Crystal; Space group; Functional; Remark; Result
C₁₂H₁₆N₂O₄S; #5; r2SCAN+rVV10; -; theoretical smallest direct band-gap energy Eg,dir 4.04 eV
Fe₂CdI₂Br₆; #147; HSE06; -; theoretical bandgap energy 1.99 eV
RbCaCeCl6; P-31c; r2SCAN+U shifted to the HSE06 gap; -; "refractive index in the long-wavelength limit 1.53; clamped-ion dielectric permittivity ε(∞) 2.36; real part of the complex refractive index at 589 nm 1.55; long-wavelength Δn 0.017; optical birefringence at 589 nm 0.018; constringence 61"
C₄H₁₀N₄Si; #4; r2SCAN+rVV10; -; "C44 2.5 GPa; C55 7.4 GPa; C66 0.7 GPa; C15 -0.4 GPa; C25 -2.7 GPa; C35 2.4 GPa"
OsCoBaO₆; #149; r2SCAN+U; -; "Co quadrupolar coupling constant CQ (absolute value) 24.4 MHz; highest nuclear quadrupole resonance frequency of cobalt 5.22 MHz; electric field gradient (EFG) Vzz at oxygen nuclei 4.05 ×10²¹ V/m²; EFG asymmetry parameter η at the O site 0.86; O quadrupolar coupling constant CQ (absolute value) 2.51 MHz; highest nuclear quadrupole resonance frequency of oxygen 0.679 MHz"
GaTeF; Pm; r2SCAN+rVV10; -; "occupation n_4s per Ga atom 1.0; band center ε_4s − E_VBM of occupied Ga states -5.92 eV; occupation n_4p per Ga atom 1.5; band center ε_4p − E_VBM of occupied Ga states -4.22 eV; occupation n_5s per Te atom 1.7; band center ε_5s − E_VBM of occupied Te states -10.35 eV"
Ca2Ni5Si4; Fmmm; r²SCAN; -; ΔHf -0.57 eV per atom
LiMnIn4S8; Cm; r²SCAN; -; occupied S 3p band center relative to the Fermi level -2.81 eV
HfPdAu; P4/nmm; r²SCAN; metallic, and in good metals electrons carry most of the heat; "Pugh's ratio B/G 2.67; speed of sound (longitudinal) 4.16 km/s; transverse sound velocity 2.08 km/s; average sound velocity 2.34 km/s; ΘD 268 K; minimum lattice thermal conductivity κ_min 0.69 W m⁻¹ K⁻¹"
Cu₂SrBa₂; #127; r²SCAN; -; "electric field gradient (EFG) Vzz at barium nuclei 5.18 ×10²¹ V/m²; EFG asymmetry parameter η at the Ba site 0.79; Ba quadrupolar coupling constant CQ (absolute value) 29.5 MHz; highest nuclear quadrupole resonance frequency of barium 16.2 MHz; electric field gradient (EFG) Vzz at strontium nuclei 0.88 ×10²¹ V/m²; EFG asymmetry parameter η at the Sr site 0.00"
Pt₄Pd₅Mg₄; #87; r²SCAN; -; "mean Mg Bader volume 5.3 Å³; mean Pd Bader volume 18.8 Å³; mean Pt Bader volume 21.0 Å³"
TiVO4; Cm; r2SCAN+U; -; "electric field gradient (EFG) Vzz at titanium nuclei -3.10 ×10²¹ V/m²; EFG asymmetry parameter η at the Ti site 0.73; Ti quadrupolar coupling constant CQ (absolute value) 18.5 MHz; highest nuclear quadrupole resonance frequency of titanium 3.75 MHz; electric field gradient (EFG) Vzz at vanadium nuclei 6.24 ×10²¹ V/m²; EFG asymmetry parameter η at the V site 0.14"